Calculated properties

gas-phase dissociative electron attachment e⁻ + ReO(NMe2) → ReO + NMe2⁻ by ωB97M-V//ωB97X-D3(BJ) (remark: not checked against measurements; a ground state's spin is unsure; lacks the spin-orbit correction) => 0 K thermochemical limit for the reaction 3.40 eV
gas-phase dissociative ionization e⁻ + CF3C≡CF → CF3 + C2F⁺ + 2 e⁻, parent molecule: tetrafluoropropyne by PBE0-D3(BJ)//ωB97X-D3(BJ) => 0 K thermochemical limit for the reaction 16.34 eV